DFT results

## HfSiO<sub>4</sub> in non-crystalline form, reaction Si-O + CH3OH → Si-OCH3 + H-O of one molecule with one Si-O bond, at one 1.62 Å bond of the attacked SiO4 unit, selected for low transition-state energy, the leaving O bound to 1 Si and 2 Hf at 93° and 171° from the bond
r2SCAN on r2SCAN+rVV10 geometries results
remark: not checked against measurements; a learned potential made the glass; other bonds change too; the search is unsure in glasses with a metal
energy of the unreacted molecule adjacent to the bond vs. the isolated molecule and guest-free glass: -0.29 eV

## SrTiO<sub>3</sub> in non-crystalline form, reaction Ti-O + H2 → Ti-H + H-O of one molecule with one Ti-O bond, at one 1.84 Å bond picked for a low product, with the attacked Ti bonded to 5 O, and the leaving O to 1 Ti and 4 Sr at angles of 89°, 95°, 105° and 159° to the bond
r2SCAN on r2SCAN+rVV10 geometries results
remark: not checked against measurements; a learned potential made the glass; other bonds change too; the search is unsure in glasses with a metal
energy of the unreacted molecule adjacent to the bond vs. the isolated molecule and guest-free glass: 0.41 eV

## amorphous GeSe2, reaction Ge-Se + NH3 → Ge-NH2 + H-Se of one molecule with one Ge-Se bond, at one 2.4 Å bond picked for a low product, with the attacked Ge bonded to 4 Se, and the leaving Se to 1 Se and 1 Ge at an angle of 108° to the bond
PBE0-D3(BJ) on r2SCAN+rVV10 geometries results
remark: not checked against measurements; a learned potential made the glass
energy of the unreacted molecule adjacent to the bond vs. the isolated molecule and guest-free glass: 0.44 eV

## amorphous ZrSiO4, reaction Zr-O + NH3 → Zr-NH2 + H-O of one molecule with one Zr-O bond, at one 2.24 Å bond picked as typical, with the attacked Zr bonded to 6 O, and the leaving O to 1 Si and 2 Zr at angles of 106° and 129° to the bond
rev-vdW-DF2 on r2SCAN+rVV10 geometries results
remark: not checked against measurements; a learned potential made the glass; other bonds change too; the search is unsure in glasses with a metal
energy of the unreacted molecule adjacent to the bond vs. the isolated molecule and guest-free glass: -1.05 eV

## hydrogenated amorphous silicon carbide (SiC:H) with 42% H (modelled as Si40C44H60), reaction Si-H + H2S → Si-SH + H2 of one molecule with one Si-H bond, at one 1.48 Å bond picked as typical, with the attacked Si bonded to 1 H, 1 C and 2 Si, and the leaving H to 1 Si
rev-vdW-DF2 on r2SCAN+rVV10 geometries results
remark: not checked against measurements; the glass is a bond-switching model
energy of the unreacted molecule adjacent to the bond vs. the isolated molecule and guest-free glass: 0.11 eV

## GeO<sub>2</sub> in non-crystalline form, reaction Ge-O + NH3 → Ge-NH2 + H-O of one molecule with one Ge-O bond, scission of one 1.76 Å bond chosen for its low-energy product, with 4 O around the attacked germanium and 2 Ge subtending 142° at the leaving oxygen
r2SCAN on r2SCAN+rVV10 geometries results
remark: not checked against measurements; a learned potential made the glass
energy of the unreacted molecule adjacent to the bond vs. the isolated molecule and guest-free glass: -0.45 eV

## hydrogenated amorphous silicon (a-Si:H) containing 10% hydrogen (H<sub>12</sub>Si<sub>108</sub> supercell), reaction Si-Si + H2S → Si-SH + H-Si of one molecule with one Si-Si bond, one Si–Si bond (2.35 Å) chosen for a low-lying TS, with 4 Si around the attacked atom and 4 Si around the leaving atom, whose other bonds lie at 99°, 104° and 119° to it
r2SCAN on r2SCAN+rVV10 geometries results
remark: not checked against measurements; a learned potential made the glass; some cells of the glass have a lower form
energy of the unreacted molecule adjacent to the bond vs. the isolated molecule and guest-free glass: 0.02 eV

## hydrogenated amorphous silicon carbonitride (a-SiCN:H, 21 at.% H, Si<sub>46</sub>N<sub>32</sub>C<sub>26</sub>H<sub>28</sub> cell), reaction Si-N + HCl → Si-Cl + H-N of one molecule with one Si-N bond, one scissile bond (1.79 Å) chosen for a low-lying product state, attacked Si centre bound to 1 H and 3 N, leaving-group N bound to 3 Si at 89° and 120° to the scissile bond
r2SCAN on r2SCAN+rVV10 geometries results
remark: not checked against measurements; the glass is a bond-switching model; this glass's gap and easiest reactions may be those of defects
energy of the unreacted molecule adjacent to the bond vs. the isolated molecule and guest-free glass: -0.29 eV

## GeSe in non-crystalline form, reaction Ge-Ge + H2S → Ge-SH + H-Ge of one molecule with one Ge-Ge bond, typical homopolar bond of 2.6 Å, target Ge with 3 Se and 1 Ge neighbours, departing Ge with 2 Se and 1 Ge making 94° and 103° with the bond
PBE0-D3(BJ) on r2SCAN+rVV10 geometries results
remark: not checked against measurements; a learned potential made the glass; other bonds change too
energy of the unreacted molecule adjacent to the bond vs. the isolated molecule and guest-free glass: 0.62 eV

## hybrid organosilica glass (SiCOH) with CH<sub>2</sub> substituted for one in four bridging oxygens (simulation cell Si<sub>32</sub>C<sub>16</sub>O<sub>48</sub>H<sub>32</sub>), reaction Si-C + H2S → Si-SH + H-C of one molecule with one Si-C bond, one site picked for a low-lying product, d(Si–C) = 1.9 Å, attacked Si bound to 1 O + 3 C, leaving C to 2 H + 2 Si, ∠Si–C–X = 108°, 109°, 117°
r2SCAN on r2SCAN+rVV10 geometries results
remark: not checked against measurements; the glass is a bond-switching model
energy of the unreacted molecule adjacent to the bond vs. the isolated molecule and guest-free glass: 0.18 eV

## porous low-k organosilicate glass (SiCOH) with two methyl groups per three Si atoms (simulated as Si<sub>27</sub>C<sub>18</sub>O<sub>45</sub>H<sub>54</sub>), reaction Si-O + H2S → Si-SH + H-O of one molecule with one Si-O bond, one representative site, d(Si–O) = 1.63 Å, ∠Si–O–Si = 143°, attacked Si bound to 3 O + 1 C, leaving O to 2 Si
rev-vdW-DF2 on r2SCAN+rVV10 geometries results
remark: not checked against measurements; the glass is a bond-switching model
energy of the unreacted molecule adjacent to the bond vs. the isolated molecule and guest-free glass: -0.34 eV

## CaMgSi<sub>2</sub>O<sub>6</sub> in non-crystalline form, reaction Ca-O + H2 → Ca-H + H-O of one molecule with one Ca-O bond, at one 2.24 Å bond picked for a low transition state, with the attacked Ca bonded to 5 O, and the leaving O to 1 Si, 1 Mg and 1 Ca at angles of 99° and 107° to the bond
r2SCAN on r2SCAN+rVV10 geometries results
remark: not checked against measurements; a learned potential made the glass; other bonds change too; the search is unsure in glasses with a metal
energy of the unreacted molecule adjacent to the bond vs. the isolated molecule and guest-free glass: 0.13 eV

## La<sub>2</sub>O<sub>3</sub> in non-crystalline form, reaction La-O + H2 → La-H + H-O of one molecule with one La-O bond, attack on the La of one LaO6 unit, at a 2.39 Å bond selected for a low-lying TS and product, leaving O shared by 3 La at 105° and 106° to that bond
r2SCAN+rVV10 results
remark: not checked against measurements; a learned potential made the glass; the search is unsure in glasses with a metal
energy of the unreacted molecule adjacent to the bond vs. the isolated molecule and guest-free glass: 0.09 eV

## amorphous Hf2Si2O5N2, reaction Si-O + HCl → Si-Cl + H-O of one molecule with one Si-O bond, at one 1.61 Å bond picked for a low transition state, with the attacked Si bonded to 3 O and 1 N, and the leaving O to 2 Si at an angle of 176° to the bond
r2SCAN+rVV10 results
remark: not checked against measurements; a learned potential made the glass; the search is unsure in glasses with a metal
energy of the unreacted molecule adjacent to the bond vs. the isolated molecule and guest-free glass: 0.13 eV

## non-crystalline SiO<sub>2</sub> with 1 mol of OH per 6 mol of Si (simulation cell Si<sub>36</sub>O<sub>75</sub>H<sub>6</sub>), reaction Si-O + H2S → Si-SH + H-O of one molecule with one Si-O bond, one bond chosen as representative, 1.59 Å long, coordination 4 O at the attacked Si and 2 Si at the leaving O, angle at that O 172°
PBE0-D3(BJ) on r2SCAN+rVV10 geometries results
remark: not checked against measurements; the glass is a bond-switching model
energy of the unreacted molecule adjacent to the bond vs. the isolated molecule and guest-free glass: 0.26 eV

## Na<sub>2</sub>Si<sub>2</sub>O<sub>5</sub> in non-crystalline form, reaction Na-O + H2 → Na-H + H-O of one molecule with one Na-O bond, at one 2.41 Å bond picked for a low transition state, with the attacked Na bonded to 4 O, and the leaving O to 1 Si and 4 Na at angles of 76°, 89°, 112° and 137° to the bond
PBE0-D3(BJ) on r2SCAN+rVV10 geometries results
remark: not checked against measurements; a learned potential made the glass; the search is unsure in glasses with a metal
energy of the unreacted molecule adjacent to the bond vs. the isolated molecule and guest-free glass: 0.09 eV

## Si<sub>30</sub>C<sub>10</sub>O<sub>55</sub>H<sub>30</sub> model of organosilicate glass (SiCOH) with a methyl-to-silicon ratio of 1:3, reaction Si-O + HBr → Si-Br + H-O of one molecule with one Si-O bond, one bond chosen as representative, 1.61 Å long, coordination 4 O at the attacked Si and 2 Si at the leaving O, angle at that O 138°
PBE0-D3(BJ) on r2SCAN+rVV10 geometries results
remark: not checked against measurements; the glass is a bond-switching model
energy of the unreacted molecule adjacent to the bond vs. the isolated molecule and guest-free glass: -0.48 eV

## glassy SiO_x at x = 1.75 (Si<sub>40</sub>O<sub>70</sub> structural model), reaction Si-Si + HBr → Si-Br + H-Si of one molecule with one Si-Si bond, one typical bond, r = 2.32 Å, attacked Si with CN_O = 3 and CN_Si = 1, leaving Si with CN_O = 2 and CN_Si = 2, leaving-atom angles to the bond 106°/106°/117°
rev-vdW-DF2 on r2SCAN+rVV10 geometries results
remark: not checked against measurements; the glass is a bond-switching model
energy of the unreacted molecule adjacent to the bond vs. the isolated molecule and guest-free glass: 1.84 eV

## SnO<sub>2</sub> in non-crystalline form, reaction Sn-O + H2O → Sn-OH + H-O of one molecule with one Sn-O bond, attack on Sn bonded to 7 O, cleaving one typical 2.04 Å bond to O that links 3 Sn, at 109° and 133° to that bond
PBE0-D3(BJ) on r2SCAN+rVV10 geometries results
remark: not checked against measurements; a learned potential made the glass; other bonds change too; the search is unsure in glasses with a metal
energy of the unreacted molecule adjacent to the bond vs. the isolated molecule and guest-free glass: 0.72 eV

## GeS<sub>2</sub> in non-crystalline form, reaction Ge-S + H2S → Ge-SH + H-S of one molecule with one Ge-S bond, one bond chosen as representative, 2.22 Å long, coordination 4 S at the attacked Ge and 2 Ge at the leaving S, angle at that S 106°
rev-vdW-DF2 on r2SCAN+rVV10 geometries results
remark: not checked against measurements; a learned potential made the glass
energy of the unreacted molecule adjacent to the bond vs. the isolated molecule and guest-free glass: -0.40 eV

## a-SiBCN (8 at.% H, Si<sub>28</sub>B<sub>24</sub>N<sub>54</sub>C<sub>8</sub>H<sub>10</sub> supercell), reaction B-N + CH3OH → B-OCH3 + H-N of one molecule with one B-N bond, a single bond of length 1.45 Å selected for low TS energy, target B bound to 3 N, departing N bound to 1 H plus 2 B at 104° and 118° from the bond
rev-vdW-DF2 on r2SCAN+rVV10 geometries results
remark: not checked against measurements; the glass is a bond-switching model; this glass's gap and easiest reactions may be those of defects
energy of the unreacted molecule adjacent to the bond vs. the isolated molecule and guest-free glass: -0.74 eV

## HfAl<sub>2</sub>O<sub>5</sub> in non-crystalline form, reaction Hf-O + H2 → Hf-H + H-O of one molecule with one Hf-O bond, for a single typical 2.11 Å bond, target Hf 8-fold coordinated by O, leaving O attached to 2 Al and 1 Hf at 106° and 113° to the bond
r2SCAN+rVV10 results
remark: not checked against measurements; a learned potential made the glass; other bonds change too; the search is unsure in glasses with a metal
energy of the unreacted molecule adjacent to the bond vs. the isolated molecule and guest-free glass: 1.43 eV

## normal-density SiO<sub>2</sub> continuous random network generated by bond switching, reaction Si-O + H2 → Si-H + H-O of one molecule with one Si-O bond, one bond chosen as representative, 1.62 Å long, coordination 4 O at the attacked Si and 2 Si at the leaving O, angle at that O 127°
rev-vdW-DF2 on r2SCAN+rVV10 geometries results
remark: not checked against measurements; the glass is a bond-switching model
energy of the unreacted molecule adjacent to the bond vs. the isolated molecule and guest-free glass: 0.03 eV

## phosphosilicate glass with one P to eight Si (modelled as Si32P4O74), reaction P-O + CH3OH → P-OCH3 + H-O of one molecule with one P-O bond, at one 1.58 Å bond picked as typical, with the attacked P bonded to 4 O, and the leaving O to 2 P at an angle of 132° to the bond
PBE0-D3(BJ) on r2SCAN+rVV10 geometries results
remark: not checked against measurements; the glass is a bond-switching model
energy of the unreacted molecule adjacent to the bond vs. the isolated molecule and guest-free glass: -0.22 eV

## Al<sub>2</sub>SiO<sub>5</sub> in non-crystalline form, reaction Al-O + H2 → Al-H + H-O of one molecule with one Al-O bond, single representative site, r(Al–O) = 1.87 Å, 5 O on the attacked Al, 4 Al on the leaving O, angles to the bond 84°/123°/138°
r2SCAN on r2SCAN+rVV10 geometries results
remark: not checked against measurements; a learned potential made the glass; the search is unsure in glasses with a metal
energy of the unreacted molecule adjacent to the bond vs. the isolated molecule and guest-free glass: 0.35 eV

## BPSG (Si<sub>28</sub>B<sub>6</sub>P<sub>4</sub>O<sub>75</sub> model, Si:B:P = 14:3:2), reaction Si-O + HCl → Si-Cl + H-O of one molecule with one Si-O bond, one bond chosen as representative, 1.61 Å long, coordination 4 O at the attacked Si and 2 Si at the leaving O, angle at that O 150°
r2SCAN+rVV10 results
remark: not checked against measurements; the glass is a bond-switching model
energy of the unreacted molecule adjacent to the bond vs. the isolated molecule and guest-free glass: -0.39 eV

## silicon-rich amorphous SiN:H network in which H makes up 13% of the atoms (Si<sub>52</sub>N<sub>56</sub>H<sub>16</sub> cell), reaction Si-Si + H2 → Si-H + H-Si of one molecule with one Si-Si bond, at one 2.37 Å bond picked as typical, with the attacked Si bonded to 2 N and 2 Si, and the leaving Si to 1 H, 2 N and 1 Si at angles of 100°, 114° and 119° to the bond
r2SCAN on r2SCAN+rVV10 geometries results
remark: not checked against measurements; the glass is a bond-switching model
energy of the unreacted molecule adjacent to the bond vs. the isolated molecule and guest-free glass: -0.01 eV

## amorphous InGaZnO4, reaction Zn-O + H2S → Zn-SH + H-O of one molecule with one Zn-O bond, at one 1.92 Å bond picked as typical, with the attacked Zn bonded to 4 O, and the leaving O to 1 Ga, 1 Zn and 1 In at angles of 110° and 113° to the bond
r2SCAN on r2SCAN+rVV10 geometries results
remark: not checked against measurements; a learned potential made the glass; other bonds change too; the search is unsure in glasses with a metal
energy of the unreacted molecule adjacent to the bond vs. the isolated molecule and guest-free glass: 4.16 eV

## borosilicate glass with four B to 15 Si (modelled as Si30B8O72), reaction B-O + HCl → B-Cl + H-O of one molecule with one B-O bond, at one 1.37 Å bond picked for a low product, with the attacked B bonded to 3 O, and the leaving O to 2 B at an angle of 130° to the bond
r2SCAN on r2SCAN+rVV10 geometries results
remark: not checked against measurements; the glass is a bond-switching model
energy of the unreacted molecule adjacent to the bond vs. the isolated molecule and guest-free glass: -0.21 eV

## Al<sub>3</sub>O<sub>3</sub>N in non-crystalline form, reaction Al-O + H2 → Al-H + H-O of one molecule with one Al-O bond, one typical site, r(Al–O) = 1.79 Å, CN of attacked Al = 2 O + 2 N, CN of leaving O = 3 Al, θ(Al–O–Al) = 119°, 139° from the reacting bond
r2SCAN on r2SCAN+rVV10 geometries results
remark: not checked against measurements; a learned potential made the glass; the search is unsure in glasses with a metal
energy of the unreacted molecule adjacent to the bond vs. the isolated molecule and guest-free glass: 1.19 eV

## amorphous LaAlO3, reaction Al-O + NH3 → Al-NH2 + H-O of one molecule with one Al-O bond, at one 1.81 Å bond picked as typical, with the attacked Al bonded to 4 O, and the leaving O to 2 Al and 2 La at angles of 94°, 97° and 158° to the bond
rev-vdW-DF2 on r2SCAN+rVV10 geometries results
remark: not checked against measurements; a learned potential made the glass; other bonds change too; the search is unsure in glasses with a metal
energy of the unreacted molecule adjacent to the bond vs. the isolated molecule and guest-free glass: 0.66 eV

## La<sub>2</sub>Si<sub>2</sub>O<sub>7</sub> in non-crystalline form, reaction Si-O + HF → Si-F + H-O of one molecule with one Si-O bond, at one 1.61 Å bond of the attacked SiO4 unit, selected for low transition-state energy, the leaving O bound to 1 Si and 2 La at 121° and 125° from the bond
r2SCAN on r2SCAN+rVV10 geometries results
remark: not checked against measurements; a learned potential made the glass; other bonds change too; the search is unsure in glasses with a metal
energy of the unreacted molecule adjacent to the bond vs. the isolated molecule and guest-free glass: -0.45 eV